trigonal SnSi3 in P-3m1, at 4.5 GPa
functional: PBEsol
calculated band gap: 0.00 eV

cubic iridium triantimonide (IrSb3) in Im-3, -0.8% biaxial strain in the (111) plane
functional: HSE06
calculated band gap: 0.73 eV

rhombohedral Ca2BN2Br in R-3m
functional: HSE06
calculated band gap: 4.05 eV

tetragonal CaZn2Ga4 in I4/mmm
functional: PBEsol
calculated band gap: 0.00 eV

orthorhombic SrCaSc2Sb2O2 in Pmm2
functional: PBEsol0+SOC
calculated band gap: 0.70 eV

SnSi4Ge2C in Pm, -1% biaxial strain in the (001) plane
functional: HSE06
calculated band gap: 0.00 eV

trigonal Ge3SSe5 in P3m1, on the lattice of Sn3SSe5
functional: HSE06
calculated band gap: 0.00 eV

K5RbAu4BrCl in Imm2
functional: HSE06
calculated band gap: 0.56 eV